Formula, Case, Theory, Remark, Result
"a-InGaZnO4 surface, no adsorbates", "etch step *In + *OH + HCl(g) → *In-Cl + H2O(g) (HCl turning OH into H2O, with its Cl going to In; once the site has reacted with 1 HCl), surface unit cell of 1.16 nm²", ωB97M-V//r²SCAN+rVV10, not checked against measurements; a higher saddle may lie on the way; one patch of a glass that a learned potential made; other bonds change too; the path doesn't form the gaseous product; the reference surface relaxed to a lower form, "effective barrier including desorption, defined as the largest rise from any state to a later state 1.33 eV"
amorphous form of AlOF, "ligand transfer F* + CCl4 → Cl* + CFCl3, which hands Cl to a top Al atom (originally bonded to 4 F and 2 O), surface unit cell of 1.39 nm²", HSE06-D3(BJ)//r²SCAN+rVV10, r2SCAN+rVV10 missed its lab check on barriers; a higher saddle may lie on the way; includes a rearrangement after desorption; one site of one small amorphous model; the starting site has a lower form, "effective barrier including desorption, defined as the largest rise from any state to a later state 1.36 eV"
α-cristobalite SiO2(101) surface with 4.9 single silanol groups/nm², "reaction O-H* + InMe2(dmp) → O-InMe(dmp)* + CH4 (first ligand exchange; dmp = 3-dimethylaminopropyl), 1.63 nm² surface cell", r²SCAN+rVV10, this method missed its lab check on barriers; includes a rearrangement after desorption, "overall barrier for reaction and desorption, taken as the largest uphill energy difference from any earlier to any later state 0.65 eV"
N diffusion into the Si/Ti-terminated TiSi(210) surface, "axes b < c < a, the most weakly bound atom of an adsorbed layer of 5.1 N atoms/nm² (5 per cell), with the others left on the surface, from its most stable site up to 2.15 Å deep to that 2.15 to 4.3 Å deep", RPBE on rescaled rev-vdW-DF2 geometries, not checked against measurements, "E_a (overall, without ZPE) 1.62 eV"
clean rutile-type GeO2(110), "etch step *Ge + *OH + HBr(g) → *Ge-Br + H2O(g) (HBr turning OH into H2O; once the site has reacted with 1 HBr), 1.07 nm² supercell", HSE06-D3(BJ)//r²SCAN+rVV10, not checked against measurements; a better way to the gas may need less; sensitive to the slab's thickness, "overall reaction barrier, taken as the greatest climb from any state to a later one on the energy profile including desorption 2.07 eV"
"hydroxylated monoclinic ZrO2(001), with 7.5 bridging OH per nm²", "reaction O-Zr(NMe2)3* + H2O → O-Zr(NMe2)2(OH)* + HNMe2 (co-reactant's ligand exchange; following O-H* + Zr(NMe2)4 → O-Zr(NMe2)3* + HNMe2; the grafted Zr is bonded to two O and one OH of the surface), 1.07 nm² surface cell", RPBE//r²SCAN+rVV10, "r2SCAN+rVV10 missed its lab check on barriers; a higher saddle may lie on the way; a lower path may exist; the barrier may be largely the molecule's release from another site; the path ends above the lowest product, and the step's own rise may be far lower", "overall barrier for reaction and desorption, taken as the largest uphill energy difference from any earlier to any later state 0.97 eV"
F diffusion toward the bulk at the Si-terminated ZrSi2(021) surface, "axes c < a < b, 4.9×10¹⁴ F atoms/cm² adlayer (3 per cell), weakest-bound atom, others on the surface, most stable surface site → most stable site ≤ 2.58 Å deep", BEEF-vdW on rescaled rev-vdW-DF2 geometries, not checked against measurements; the saddle leads to a state with another adatom moved, "E_a (overall, without ZPE) 3.67 eV"
F diffusion into the Al-terminated θ-CuAl2(001) surface, "F at 1.4 at./nm², from its strongest binding site on the surface to its strongest within 2.15 Å below it", RPBE on rescaled rev-vdW-DF2 geometries, not checked against measurements; not fully relaxed, "E_a (overall, without ZPE) 2.40 eV"